Calculated properties

crystal, case, functional, remark, "log10 of the rate of crossing the barrier in s⁻¹ (from the gas at 1 Torr, per free site, 25 °C)", "log10 of the rate of crossing the barrier in s⁻¹ (from the gas at 1 Torr, per free site, 250 °C)", "log10 of the rate of crossing the barrier in s⁻¹ (from the gas at 1 Torr, per free site, 600 °C)", "log10 of the rate constant of crossing the barrier in s⁻¹ (from the adsorbed state, 25 °C)", "log10 of the rate constant of crossing the barrier in s⁻¹ (from the adsorbed state, 250 °C)"
"Si(110), with one H on each top Si atom", "etch step (*Si)(*SiH)SiF2 + HF(g) → (*SiH)SiF3 + *SiH (HF breaking the Si-Si back bond; once the site has reacted with 1 HF), 1.25 nm² cell", transition-state theory on HSE06-D3(BJ)//r²SCAN+rVV10 with a CCSD(T) cluster correction, r2SCAN+rVV10 missed its lab check on barriers; a higher saddle may lie on the way, -19.2, -9.8, -4.7, -13.2, -2.6